First-principles data

TM predicts that Sc1 Zn6 Zr2 (space group #191) (remark: doubtful: the cell isn't fully relaxed) has an E_f of -0.33 eV per atom.

mBEEF gives Se7 Y4 Zn1 (space group #8) (remark: doubtful: it includes the strain energy of another functional's geometry) an E_f of -1.75 eV per atom.

MACE-MPA-0 (machine-learned potential) gives In2GaAlSb3As (space group P1) an E_f of -0.18 eV per atom.

BLYP gives K2SrGeCl6 (space group R3) (remark: doubtful: it includes the strain energy of another functional's geometry) an E_f of -1.85 eV per atom.